Computed values

the reaction SiH4* → SiH3* + H* on Co/Si-terminated CoSi(100) precovered with 8.5 Cl per nm², 1.17 nm² cell by r2SCAN+rVV10//rev-vdW-DF2 (remark: the same calculation in rev-vdW-DF2 missed its lab check on clean surfaces' barriers; the surface itself rearranges; the energy of spin polarization is rev-vdW-DF2's; the slab's lower magnetic state isn't used; it binds differently on the clean surface; the clean surface's value is doubtful) → ETS(covered) − ETS(clean), both relative to the gas phase 1.74 eV
ZrPtAl (space group P-62c, No. 190), r2SCAN-optimized geometry by r2SCAN meta-GGA → average carrier speed at the Fermi level 2.27 ×10⁵ m/s
diamond cubic elemental silicon, substitutional Cl dopant (ClSi), charge +2, spin 1/2, about C2v symmetry, nucleus: Si with 3 Si at 2.33 to 2.35 Å and 1 Cl at 2.47 Å, 4.42 Å from the atom with the most spin, mean of 2 alike by HSE06 hybrid DFT (remark: the isotropic part lacks core polarization) → isotropic hyperfine interaction with the ²⁹Si nucleus -10.5 MHz, silicon-29 dipolar hyperfine coupling constant (A∥ − A_iso)/2 -8.01 MHz
SnF4 (001) surface, reaction Sn* + 4 F* + 2 Ga(NMe2)3(g) → Sn vacancy + SnF2(NMe2)2(g) + 2 GaF(NMe2)2(g) at a top Sn atom (originally bonded to 6 F), periodic surface cell, 1.65 nm² in area by r2SCAN+rVV10 (remark: this method missed its lab check on which materials etch) → overall ΔE per removed atom 3.94 eV
L10 CuAu (space group P4/mmm) by HSE06 hybrid DFT (remark: not checked against measurements; the lattice has imaginary phonons at 295 K in one or more functionals) → spin-summed Fermi surface area 37.5 Å⁻², average carrier speed at the Fermi level 14.7 ×10⁵ m/s, density of states at the Fermi level 0.235 states/(eV atom)
AlCl3 + CuCl → AlCl4 + Cu reaction with all species adsorbed on Al-terminated θ-CuAl2(001) by rev-vdW-DF2 (remark: this method puts whole depositions too far uphill; the surface itself rearranges) → reaction energy with each species adsorbed separately 0.05 eV
reaction Ru(C2H5)Cp(CO)2* + O* → Ru(C2H4)Cp(CO)2* + OH* on Ru(0001) precovered with 7.5 O per nm², slab area 1.59 × 10⁻¹⁴ cm² per cell by harmonic transition-state theory on rev-vdW-DF2 (remark: this method missed its lab check on clean surfaces' barriers; an adsorbed state may be short-lived; may be too fast, as any rise to the separated fragments isn't counted) → log10 k_fwd (s⁻¹ per site, unit coverages) at 200 °C -2.6, log10 k_fwd (s⁻¹ per site, unit coverages) at 300 °C 0.2, log10 k_fwd (s⁻¹ per site, unit coverages) at 400 °C 2.1
bare Ir(111), C atom (bonded to H and 2 C, and to Ir of the surface; C-C 1.50 to 1.52 Å, C-surface Ir 2.10 Å; one of 2 alike) of intact adsorbed RuCp2, coverage 0.98 per nm² by r2SCAN ΔSCF on r2SCAN+rVV10 geometries (remark: not checked against measurements; partly dissociated, with a bond stretched by over 18%; at best metastable, as a reacted form is lower) → EB(C 1s) + Φ(adsorbate-free surface) − EB(C 1s, C bonded to H, 2 C and Ru in RuCp2 gas) -0.96 eV, initial-state part of the C 1s shift (relative to C bonded to H, 2 C and Ru in gaseous RuCp2, after adding the adsorbate-free surface's work function) 1.58 eV, final-state (screening) part of the C 1s shift (relative to C bonded to H, 2 C and Ru in gaseous RuCp2, after adding the adsorbate-free surface's work function) -2.54 eV
pristine (0001) facet of α-phase Al2O3, surface O atom (bonded to 3 Al, and to Zn of the adsorbate; 0.2 Å below the adsorbate-free surface's top heavy atom; one of 3 alike) beside reacted ZnEt2 (split into C2H5Zn (on O) and C2H5 (on Al)), adsorbate coverage of 0.73 per nm² by PBEsol ΔSCF on r2SCAN+rVV10 geometries (remark: its lab check passed, but had no case like this; other products may be lower) → oxygen 1s ionisation energy referred to the adsorbate-free surface's vacuum level after calibration against a single measured line 535.82 eV, XPS chemical shift of O 1s from the substrate component 0.36 eV
α-cristobalite SiO2(101) with 4.9 NH2 per nm², etch step (*O)3Si(NH2) + HF(g) + NH3(g) → (*O)2SiF(NH2) + *OH + NH3(g) (HF breaking the Si-O back bond, with NH3 as the proton's relay), simulation box with 1.63 nm² in-plane area by HSE06-D3(BJ)//r2SCAN+rVV10 with a CCSD(T) cluster correction (remark: not checked against measurements; the surface is metastable, as it has a lower form) → co-adsorption energy of the two reactant molecules (negative if bound) -1.08 eV, ΔE_rxn with reactants and products at infinite separation 0.17 eV, E(adsorbed products) − E(separated reactants) -0.14 eV
SiCl3N(CH3)2 on the Mo/Si-terminated (110) surface of tetragonal MoSi2 by detailed balance with unit sticking on optB88-vdW//rev-vdW-DF2 (remark: the same calculation in rev-vdW-DF2 missed its lab check on binding energies) → common logarithm of the desorption rate coefficient k_des in s⁻¹ at 200 °C 0.4, common logarithm of the desorption rate coefficient k_des in s⁻¹ at 300 °C 3.4, common logarithm of the desorption rate coefficient k_des in s⁻¹ at 400 °C 5.6
cubic SiC (3C, F-43m) with 3.12% of the carbon atoms replaced by nitrogen (1.5×10²¹ cm⁻³), neutral dopants in a periodic supercell, undoped r2SCAN lattice parameters, without SOC by HSE06 on r2SCAN geometries (remark: this method missed its lab check) → optical effective mass for the same electron doping modeled by a rigid Fermi-level shift in the undoped host 0.362 m_0, unscreened Drude plasma frequency of the pure host with equivalent rigid-band electron doping 2.40 eV
*C2H5 → *C2H4 + *H over Rh(211) by optB88-vdW//rev-vdW-DF2 (remark: not checked against measurements) → reaction energy with each species adsorbed separately -0.37 eV
splitting of an adsorbed O2 molecule into 2 O adatoms on W(110) by r2SCAN+rVV10//rev-vdW-DF2 (remark: not checked against measurements) → reaction energy with each species adsorbed separately -7.58 eV
gas-phase dissociative ionization e⁻ + Ru(chd)(CO)2 → Ru(CO)2 + chd⁺ + 2 e⁻, chd: 1,3-cyclohexadiene by ωB97M-V//ωB97X-D3(BJ) (remark: not checked against measurements) → thermodynamic threshold (T = 0 K) 10.62 eV
N dangling bond (backed by three Ga) with added H near the interface of Al2SiO5 on GaN(0001), distance from interface 2 1.2 Å, within GaN, (000-1) N-face in contact with Al2SiO5 by r2SCAN meta-GGA (remark: one site in one model; a lower structure may be missing; not checked against measurements) → binding energy (positive if bound) relative to interstitial H 5.1 Å into the GaN (Fermi level at the VBM of GaN) 2.41 eV, binding energy (positive if bound) relative to interstitial H 5.1 Å into the GaN (Fermi level at mid-gap of GaN) 3.25 eV, binding energy (positive if bound) relative to interstitial H 5.1 Å into the GaN (Fermi level at the CBM of GaN) 2.86 eV